DFT results

- substitutional H on an O site in amorphous gallium zinc oxide (Ga/Zn = 5/1): DFT-HSE06 (remark: a learned potential made the glass; not checked against measurements; leaves out levels buried in the valence band) standard deviation over sites of the occupied Kohn-Sham defect level, charge -1 0.31 eV
- α-Al2O3 [R-3c], silicon-silicon pair (Si_Al–Si_Al), charge -2, atom: O with 1 Si at 1.64 Å and 2 Al at 1.84 to 1.85 Å, 1.6 Å from the defect: DFT-r2SCAN (remark: leaves out electrons in basins with no nucleus) ground-state partial charge on oxygen from Bader analysis -1.66 e, shift in the QTAIM atomic charge of O from its value in the defect-free crystal 0.01 e
- amorphous In-Ga-Zn oxide (In:Ga:Zn = 10:1:1), O atom (bonded to 2 In, 1 Ga and 1 Zn; 3.04 Å from the defect) at interstitial H (charge +1; as a hydroxyl; nearest metals Zn at 2.2 Å, In at 2.5 Å, In at 2.6 Å, In at 2.7 Å and In at 2.9 Å): HSE06 on r2SCAN geometries (remark: such values missed their lab check; a learned potential made the glass) ¹⁷O quadrupolar coupling constant C_Q -2.56 MHz
- initially bare bixbyite In2O3(111) surface at an adsorbed HBr coverage of 0.6 nm⁻², surface unit cell of 1.78 nm²: r2SCAN+rVV10 back-bond scission count per cell 0.0
- IrOF + O⁻ channel of DEA to gaseous IrO2F: ωB97M-V//ωB97X-D3(BJ) (remark: not checked against measurements) thermochemical reaction threshold ΔE(0 K) 2.57 eV
- amorphous multicomponent oxide with In, Ga and Zn cations in a mole ratio of 2:2:1, O atom (bonded to 2 In and 1 Zn at 1.91 to 2.07 Å), undefected host, quenched structure no. 5: r2SCAN with semicore states (remark: such values missed their lab check; a learned potential made the glass; the sign means little, as η is near 1) ¹⁷O quadrupolar coupling constant C_Q 4.08 MHz
- single Ti adatom on the Si-terminated (111) surface of C54-TiSi2, ideal cut, with a the shortest axis and c the longest: DFT-PBEsol (remark: the same calculation in r2SCAN missed its lab check on pure metals' adatoms; a lower path may exist; uses lower magnetic states in which it wasn't relaxed; another, rearranged cut of this plane is lower; the path runs obliquely to this direction) diffusion barrier E_m along [-110] 1.68 eV, effective diffusion barrier along [-110], formation energy plus migration barrier, stoichiometric crystal at 300 °C 3.02 eV, migration barrier across [-110] 1.68 eV, sum of formation and migration energies for diffusion across [-110], stoichiometric composition at 300 °C 3.02 eV
- single Ru atom adsorbed on clean GaAs(110): transition-state theory on r2SCAN+rVV10 (remark: this method missed its lab check on barriers; it lies within the top layers, so is no ordinary adatom; functionals disagree on its spin) adatom hop rate per path along the second-easiest diffusion direction at 25 °C 6.6e-21 s⁻¹, adatom hop rate per path along the second-easiest diffusion direction at 100 °C 2.3e-14 s⁻¹, adatom hop rate per path along the second-easiest diffusion direction at 250 °C 6.6e-07 s⁻¹, adatom hop rate per path along the second-easiest diffusion direction at 400 °C 0.0089 s⁻¹
- the aqueous oxidation of the Si-Ge bond of SiH2(GeH3)-GeH3 (a cluster model of SiGe) by H2O2 with HF, 3 further explicit waters, etchant at 1 mol/L, its parts already together, one-step oxidation: r2SCAN-D4/SMD//B3LYP-D4 (remark: this method missed its lab check; ωB97M-V's barriers for Ge and SiGe are far above those from measured etch rates) activation free energy at 25 °C (largest rise from the reactants or any earlier minimum) 81.1 kJ mol⁻¹, log₁₀(k_TST/s⁻¹) per bond (25 °C, [preassociated etchant] = 1 M) -1.4
- otherwise H-covered Si(001)-2×1, band of the antisymmetric Si-H stretch of SiH3 bonded to Si (2 modes per cell) at the reacting site after the step Si2H6(g) → Si2H5* + H* (at the two atoms of one dimer (bare Si and bare Si)), 2.4 nm² cell: r2SCAN+rVV10 (remark: the product may have lower forms) intensity-weighted harmonic frequency ΣI_iω_i/ΣI_i 2215 1/cm, anharmonic frequency (Morse estimate) 2139 1/cm, harmonic wavenumber after deuteration (H → D) 1600 1/cm
- AlH(CH3)Cl_ads → Al(CH3)Cl_ads + H_ads on aluminum-terminated Al3Ta(110): RPBE//rev-vdW-DF2 (remark: this method puts whole depositions too far uphill) Δ_rE for separately adsorbed species 0.61 eV
- gaseous WCl2Br, name: bromodichlorotungsten: binary-encounter-Bethe (BEB) theory on Hartree-Fock orbitals with an ωB97M-V threshold (remark: not checked against measurements; Hartree-Fock's electronic state may differ from DFT's) total electron-impact ionization cross section at 70 eV 14.2 Å², total electron-impact ionization cross section at 100 eV 13.6 Å², total electron-impact ionization cross section at 200 eV 10.6 Å², total electron-impact ionization cross section at 500 eV 6.09 Å², total electron-impact ionization cross section at 1000 eV 3.67 Å²
- single Mo atom adsorbed at the B step edge (triangular microfacet) of Cu(111): transition-state theory on r2SCAN+rVV10 (remark: this method missed its lab check on barriers; the adatom is metastable, as it's lower once it enters or rearranges the surface) hopping rate per path along the step edge, at its foot, at 25 °C 4.6e+08 s⁻¹, hopping rate per path along the step edge, at its foot, at 100 °C 2.4e+09 s⁻¹, hopping rate per path along the step edge, at its foot, at 250 °C 1.6e+10 s⁻¹, hopping rate per path along the step edge, at its foot, at 400 °C 4.4e+10 s⁻¹
- perovskite SrTiO3 with 4 Ba for Sr in 8 formula units, one quasi-random cell, (001) film at +3% biaxial strain, space group Ama2, pseudocubic axes a ≤ b, single domain at 0 K and fixed strain: DFT (LDA) (remark: the same calculation in r2SCAN+rVV10 missed its lab check; for one orientation of the dopants; the cell is polar, so this may be a frozen ferroelectric's response; omits the quantum motion that keeps real SrTiO3 non-polar) lowest principal value of the static dielectric constant κ 27.9, intermediate principal static dielectric constant 55.7, static dielectric constant ε_s (largest principal component) 62.5
- O-vacancy defect near the Al2O3–In0.5Ga0.5As(001) (cation-terminated) interface, 1.0 Å into the amorphous Al2O3 from interface 1, the upper cation-terminated (001) face of In0.5Ga0.5As against Al2O3, total charge +1, reaction: H in the O vacancy → the vacancy + H on a nearby anion: r2SCAN + harmonic transition-state theory (remark: one path at one site in one model; only H's modes are counted; no tunnelling; not checked against measurements) hydrogen-to-deuterium isotope effect on the forward reaction rate at 125 °C 2.0, hydrogen-to-deuterium isotope effect on the forward reaction rate at 400 °C 1.6, hydrogen-to-deuterium isotope effect on the backward reaction rate at 125 °C 3.9, hydrogen-to-deuterium isotope effect on the backward reaction rate at 400 °C 2.4
- gas-phase dissociation Co(allyl)(CO) → Co(allyl) + CO: B2GP-PLYP-D3(BJ)//ωB97X-D3(BJ) (remark: not checked against measurements) bond dissociation energy (BDE) at 0 K 2.09 eV